Computed values

| compound | space group | system | functional | remark | result |
|---|---|---|---|---|---|
| Y3In5 | Cmcm, No. 63 | (111) surface plane, terminated by Y over Y and 2 In | r²SCAN | - | surface energy per unit area 0.90 J m-2 |
| CaV3O7 | Pnma, No. 62 | (100) surface plane, terminated by Ca over 2 O, O and 2 V | r2SCAN+U | - | V magnetic moment (topmost sites, within atomic spheres) 0.71 Bohr magnetons |
| indium gallium zinc oxide (InGaZnO4) | P2/m, No. 10 | oxygen vacancy neighboring indium-site tin (VO–SnIn), chemically ordered alloy | HSE | - | metastable (3+/2+) CTL above the VBM 2.36 eV; metastable (3+/2+) CTL below the CBM 0.62 eV; metastable (2+/1+) CTL above the VBM 1.91 eV; metastable (2+/1+) CTL below the CBM 1.07 eV |
| Rb2NaAl6F21 | C2 | O on F's site, site 4c at 0.03 0.65 0.29 | HSE | By its imaginary polar vibration the perfect crystal would distort at 0 K, and these numbers are for the undistorted form | (1+/0) CTL above the VBM 1.55 eV; (1+/0) CTL below the CBM 8.02 eV; (0/1−) CTL above the VBM 4.31 eV; (0/1−) CTL below the CBM 5.26 eV |
| magnesium bismuthate (Bi2MgO6) | P42/mnm, No. 136 | bismuth-site tin (SnBi) | r2SCAN with HSE06 band edges | further charges may be stable | number of unpaired spins in charge state 0 1; number of unpaired spins in charge state -1 0.00 |
| stannite Cu2MnSnSe4 | I-42m | (103) surface, ending in half a plane of Cu over Se and Sn, from the bulk band edges | r²SCAN | - | ionization potential 5.16 eV |
| Zr5Sn3Se | P63/mcm | (0001) surface, ending in half a plane of Zr2Se over Zr3Sn3 | r²SCAN | - | surface energy per unit area 1.43 J m-2 |
| rock-salt baria | Fm-3m, No. 225 | oxygen-site nitrogen (NO) | r2SCAN with HSE06 band edges | - | free-to-bound emission linewidth at 300 K (hole capture in charge state -1) 0.49 eV |
| TeSeO4 | Cc, No. 9 | (010) surface plane, terminated by O over TeO2 | r²SCAN | - | surface energy per unit area 0.42 J m-2 |
| CuAu-ordered Ga2AsP | P-4m2, No. 115 | arsenic-site carbon (CAs), in the growth limit that most favours this defect | r2SCAN with HSE06 band edges | - | formation energy E_f of the defect with charge 0 for a Fermi level at the top of the valence band 2.13 eV; formation energy E_f of the defect with charge -1 for a Fermi level at the top of the valence band 2.16 eV |
| Y3Si5 | Fdd2, No. 43 | (130) surface plane, terminated by Si over Y6Si8 | r²SCAN | - | average surface stress (fxx + fyy)/2 (positive in tension) 0.4 N/m |
| Ta2PdS6 | C2/m, No. 12 | tantalum-site tungsten (WTa), in the growth limit that most favours this defect | r2SCAN+rVV10 with HSE06 band edges | - | formation energy ΔEf with the Fermi level at the center of the bandgap 0.92 eV |
| In2TeSe | P-6m2, No. 187 | neutral tellurium vacancy (VTe), Te-rich regime | r2SCAN+rVV10 | - | E_f (unrelaxed) 2.59 eV; net moment change 0.0 Bohr magnetons |
| K2VO2F3 | Pnma, No. 62 | (100) surface plane, terminated by half a layer of F over KF, from the bulk band edges | HSE | - | ionization potential 7.18 eV |
| TaW8Mo3 | C2/m, No. 12 | (20-1) surface plane, terminated by half a layer of Ta over Mo | r²SCAN | - | electron work function 3.87 eV |
| L-Mg2NF | - | magnesium-site lithium (LiMg), in the growth limit that most favours this defect | r2SCAN with HSE06 band edges | further charges may be stable | formation energy E_f of the defect with charge 0 for a Fermi level at the top of the valence band 2.05 eV; formation energy E_f of the defect with charge -1 for a Fermi level at the top of the valence band 3.21 eV |
| ZnBe2S3 | Fdd2, No. 43 | zinc vacancy (VZn) | r2SCAN with HSE06 band edges | further charges may be stable | luminescence band width at 300 K for capture of an electron by the defect with charge -1 0.38 eV |
| CaYAu2Ga4 | Amm2, No. 38 | (011) surface plane, terminated by half a layer of Ca over Y and, on the other side, terminated by half a layer of Ca over Au | r²SCAN | - | γ_avg 1.22 J m-2; azimuthally averaged mean surface stress (tensile > 0) 1.4 N/m |
| orthorhombic disilicon dinitride oxide | - | gold diffusing interstitially, singly positive | r²SCAN | - | migration energy barrier along the [0 0 1] direction 0.54 eV |
| chalcopyrite CuBS2 | - | - | r²SCAN | - | E_hull 0.0 meV per atom; atomisation energy per atom 4.44 eV per atom; mass per unit volume 4.09 g/cc |
| tetragonal rubidium hexaiodotellurate(IV) | - | (100) surface plane, terminated by I over I and Rb2TeI2, from the bulk band edges | r2SCAN+rVV10 | - | EA 4.54 eV |
| CuInSeS | I212121, No. 24 | (110) surface plane, terminated by S over CuIn, from the bulk band edges | HSE | - | EA 4.70 eV |
| Zr2V3Ru | P63/mmc, No. 194 | (10-11) surface plane, terminated by ZrV over Ru | r²SCAN | - | electron work function 3.76 eV |
| Ta2O3(TeO3)2 | P21/c, No. 14 | tellurium-site antimony (SbTe), 4e site (0.13, 0.64, 0.82) | HSE | - | (1+/0) CTL above the VBM 1.11 eV; (1+/0) CTL below the CBM 3.56 eV; (0/1−) CTL above the VBM 1.18 eV; (0/1−) CTL below the CBM 3.49 eV |